First-principles data

Task: estimate the HSE06 result for U₂YO₇ in I4, tetragonal.
Answer: computed lowest direct bandgap 2.51 eV

Task: estimate the r2SCAN result for Ni₂Sb₃Te in Pm, monoclinic.
Answer: density 7.82 g/cm3, E_hull (compound itself excluded from the hull) 14 meV atom⁻¹, E_coh 3.39 eV/atom and density of states at the Fermi energy 0.42 per eV per atom

Q: What does r2SCAN give for the (022̄1) Fe₇Mo₆ surface in R3̄m, rhombohedral?
A: The γ_surf is 2.77 J m⁻².

Task: estimate the r²SCANh result for post-titanite CaGe₂O₅.
Answer: magnetic moment 0.00 μ_B/atom